Calculated properties

When V2MnBr6 (C2/m) is calculated with DFT-LDA (remark: not the ground state; doubtful: it includes the strain energy of another functional's geometry), the formation energy per atom is -1.0 eV/atom.
We ran r2SCAN meta-GGA on the (010) face of Sc4BBrCl4 (C2/m) (7.1 Å thick layer) and found that its specific surface energy is 1.0 J/m².
When a neutral antimony antisite on the germanium site in Ti5Ge2Sb (I4/mcm) (32-atom supercell, elemental reference states) is calculated with r2SCAN meta-GGA, the formation enthalpy is 0.7 eV.
We ran HSE06 hybrid DFT on the (110) face of MnCo2Al (Fm-3m) (6.0 Å thick layer) and found that its magnetization M is 1.6 μB/atom.